[r²SCAN] Sr3AlSi3 [C2/m]: reflectance (λ = 450 nm) = 44 %, reflectance (λ = 550 nm) = 44 %, reflectance (λ = 633 nm) = 43 %, reflectance (λ = 650 nm) = 42 %
[HSE06] VOF2 [Cc]: calculated band-gap energy = 3.67 eV
[r²SCAN] Am4S7 [P-42m]: E_form = -1.77 eV atom⁻¹
[r²SCAN] Ca2Pt7Si12 [P-3]: reflectance (λ = 450 nm) = 48 %, reflectance (λ = 550 nm) = 51 %, reflectance (λ = 633 nm) = 49 %, reflectance (λ = 650 nm) = 49 %
[r²SCAN] CaLa3Pt3 [R-3]: Im ε_inter at ħω = 3 eV = 8.9, Im ε_inter at ħω = 5 eV = 7.4
[r²SCAN] La2RhPt9 [Cmmm]: bare conduction-electron plasma energy Ep = 4.46 eV, lowest principal unscreened plasma frequency = 3.87 eV, Q_LSP (−ε′/ε″) at 633 nm = 0.29, solar absorptivity of the opaque material = 35 %, VLT (10 nm film) = 19 %, hyperbolic bandwidth = 0.00 eV
[r²SCAN] CaIr(BO3)2 [R-3]: per-atom electron population of the occupied Ir(5d) states = 6.7, centre of gravity of the occupied Ir 5d states with respect to the top of the valence band = -2.98 eV, per-atom electron population of the occupied B(2p) states = 1.0, centre of gravity of the occupied B 2p states with respect to the top of the valence band = -5.98 eV, per-atom electron population of the occupied O(2p) states = 5.0, centre of gravity of the occupied O 2p states with respect to the top of the valence band = -4.42 eV
[r2SCAN+U] MnGaRuO6 [P42nm]: Mn-site Vzz = -1.19 ×10²¹ V/m², Mn quadrupolar asymmetry parameter ηQ = 0.20, Mn quadrupolar coupling constant CQ (absolute value) = 9.46 MHz, highest pure quadrupole resonance frequency of manganese = 2.82 MHz, Ga-site Vzz = -2.11 ×10²¹ V/m², Ga quadrupolar asymmetry parameter ηQ = 0.13
[r²SCAN] LaSc2NiRh2Sn3 [Amm2]: per-atom electron population of the occupied La(5d) states = 2.4, EF-referenced center of mass of the occupied La 5d partial DOS = -2.59 eV, per-atom electron population of the occupied La(4f) states = 0.2, EF-referenced center of mass of the occupied La 4f partial DOS = -1.81 eV, per-atom electron population of the occupied Sc(3d) states = 1.8, EF-referenced center of mass of the occupied Sc 3d partial DOS = -2.01 eV
[r2SCAN+U] VAs2O7 [P21]: maximum spin moment within an atomic sphere = 0.80 μB, energy of the lowest competing magnetic order relative to the lowest altermagnetic order = -1.9 meV per magnetic atom
[r2SCAN+rVV10] La4SbAs2Se [P2/m]: Sb-site Vzz = 1.26 ×10²¹ V/m², Sb quadrupolar asymmetry parameter ηQ = 0.59, Sb quadrupolar coupling constant CQ (absolute value) = 16.5 MHz, highest pure quadrupole resonance frequency of antimony = 4.68 MHz, Se-site Vzz = -1.63 ×10²¹ V/m², Se quadrupolar asymmetry parameter ηQ = 0.15
[r2SCAN+rVV10] TbTmGeCl2 [P3m1] (remark: 4f levels left out): convex hull distance ΔE_hull = 0.0 meV atom⁻¹, density = 6.10 g cm⁻³